Crystal  Case  Method  Remark  log10[uptake rate on W(110) / uptake rate on Si3N4] at 150 °C  log10[uptake rate on W(110) / uptake rate on Si3N4] at 250 °C  log10[uptake rate on W(110) / uptake rate on Si3N4] at 350 °C
pristine W(110) compared with an amorphous Si3N4 surface carrying 4.3 NH2 and 4.3 NH groups per nm²  initial uptake of tetrakis(dimethylamido)hafnium after the inhibitor acetylacetone (enol) (100 Pa; a full layer wherever it stays), p_precursor = 10 Pa  transition-state theory on r2SCAN+rVV10 (no better than guessing on published processes)  this method missed its lab check on sticking probabilities; first steps on ideal surfaces, not a film's selectivity; one patch of a glass that a learned potential made; the slab has a lower form; this approach missed its lab check on selectivity; uptake on W(110) may be too high  -20.6  -17.0  -14.4